When Ra2ScSbO6 [#225] is calculated with r2SCAN meta-GGA, the formation energy per atom is -2.85 eV/atom. When Cd2ScSbO6 [R3] is calculated with HSE06 hybrid DFT, the formation energy per atom is -1.90 eV/atom. When HfTaNb4 [P4/mmm] is calculated with r2SCAN meta-GGA, the formation energy per atom is 0.03 eV/atom. We ran r²SCAN+rVV10 on Cd2SiTe4 [#82] and found that its formation energy per atom is -0.33 eV/atom. We ran r²SCAN+rVV10 on Cs2PbGeBr6 [#164] and found that its formation energy per atom is -1.32 eV/atom. We ran rev-vdW-DF2 on TlPb3Se3F [P3m1] and found that its formation energy per atom is -0.84 eV/atom. In the lab, Sb2Te3 (R-3m) shows a formation enthalpy of -56.5 kJ/mol (rhombohedral, 298 K). We ran rev-vdW-DF2 on rhombohedral antimony telluride [#166] and found that its formation energy per atom is -0.12 eV/atom. We ran r2SCAN meta-GGA on intermetallic LiMgGaSn [#99] and found that its formation energy per atom is -0.19 eV/atom.